Calculated properties

| Compound | Symmetry | Theory | Remark | Result |
|---|---|---|---|---|
| alpha-formamidinium tin iodide | Amm2, #38 | hybrid DFT (HSE06) | - | calculated band gap 1.06 eV |
| Ba4Sn2O | P21/m, #11 | DFT (r2SCAN) | elastically unstable | elastic constant (C44) 8.1 GPa; elastic constant (C55) 15.5 GPa; elastic constant (C66) -1.9 GPa; elastic constant (C15) -2.4 GPa; elastic constant (C25) 0.4 GPa; elastic constant (C35) 1.5 GPa |